First-principles data

wurtzite GaN (P63mc), Sb on Ga's site, charge +1, spin 1/2, about C3v symmetry, nucleus: N with 3 Ga at 1.97 Å and 1 Sb at 2.07 Å, 3.44 Å from the atom with the most spin, mean of 3 alike / PBEsol on HSE06 geometries / a_iso(¹⁴N) 59.1 MHz / nitrogen-14 anisotropic hyperfine parameter (A∥ − a)/2 6.03 MHz / ¹⁴N nuclear quadrupole coupling constant 1.02 MHz / spin density integrated over the atom's Voronoi cell 0.128 electrons
reaction Co(acac)* → Co* + acac* on Al/Co-terminated CoAl(110), acac: acetylacetonate / rev-vdW-DF2 (remark: this method missed its lab check; the program warned about an electronic state; DFT didn't follow the whole path) / reaction barrier measured from the adsorbed reactant 0.97 eV
TiN (100), bare, reaction Ru(tmm)(CO)3 → Ru(tmm)(CO)2* + CO* (Ru(tmm)(CO)3 = tricarbonyl(trimethylenemethane)ruthenium) at a full inhibitor layer of pyrrole (bound by pyrrole → C4H4N* + ½ H2; 3.9 per nm²), less one molecule per cell,, 1.78 nm² supercell / r2SCAN+rVV10 (remark: not checked against measurements; the inhibitors move aside, over an unknown barrier) / adsorbed-product state energy with respect to the isolated reactants 0.05 eV
intermediate in the aqueous cleavage of the Si-O bond of Si(OSiH3)2(OH)-OSiH3 (a cluster model of SiO2) by HO2⁻ (keeping its O-O bond), 3 further explicit waters, etchant at 1 mol/L, associative path; at this point: adduct / ωB97M-V/SMD//B3LYP-D4 / Si-O Wiberg bond order (bond to the leaving group) 0.66 / IAO partial charge of the central Si 1.84 e / IAO charge q(O) of the leaving atom -1.02 e
α-cristobalite SiO2(101) with 4.9 single silanols per nm², after adsorbing 0.6 HF per nm², 1.63 nm² cell / RPBE//r2SCAN+rVV10 / shift of the vacuum level from the unmodified surface, relative to the potential deep in the slab 0.15 eV
reaction Ni(iPr-dad)2(g) + 2 SiH4(g) → NiSi2(s) + 8/3 CH3C(CH2)NH2(g) + 4/3 CH2CNH(g) + 8/3 C2H4(g) + 10/3 H2(g), iPr-dad: 1,4-diisopropyl-1,4-diazabutadiene / rev-vdW-DF2 (remark: this method missed its lab check, putting depositions too far uphill) / reaction energy from total electronic energies 3.47 eV / reaction free energy at 200 °C with each gas at 1 bar -2.42 eV / reaction free energy at 300 °C with each gas at 1 bar -3.56 eV / reaction free energy at 400 °C with each gas at 1 bar -4.69 eV
bare Mo(110) surface, reaction Ru(EtCp)2 → C14H17Ru* + H* (by C-H scission; Ru(EtCp)2 = bis(ethylcyclopentadienyl)ruthenium) at a full inhibitor layer of butanal (bound by butanal → C4H7O* + ½ H2; 5.9 per nm²), 1.54 nm² supercell, gas pressure 10 Pa / transition-state theory on r2SCAN+rVV10 (remark: not checked against measurements; a higher saddle may lie on the way; assumes that the H is carried off; the inhibitors move aside, over an unknown barrier; with estimated vibrations) / log₁₀ of the net reaction rate per surface site (s⁻¹) at 150 °C, side reactions ignored -25.8 / log₁₀ of the net reaction rate per surface site (s⁻¹) at 250 °C, side reactions ignored -21.2 / log₁₀ of the net reaction rate per surface site (s⁻¹) at 350 °C, side reactions ignored -18.0
decomposition of adsorbed Co(CH₂CHCH₂)(CO)₂ to adsorbed Co(CO)₂ and adsorbed CH₂CHCH₂ on the Co(0001) surface / harmonic transition-state theory on rev-vdW-DF2 (remark: this method missed its lab check on barriers) / 200 °C forward rate constant, log10(k/s⁻¹) 9.2 / 300 °C forward rate constant, log10(k/s⁻¹) 9.8 / 400 °C forward rate constant, log10(k/s⁻¹) 10.2 / log10 of the reverse rate coefficient in s⁻¹ per surface site at 300 °C, for unit coverages of the reacting species 8.2